Crystal & Symmetry & System & Method & DOS within ~0.4 eV of E$_{F}$ [states/eV per atom] \\
\hline
NbHf$_{3}$CN$_{2}$ & I4mm, #107 & Ti at the Hf position (4-fold site), 1 in 15 & r²SCAN+SOC & 0.409 \\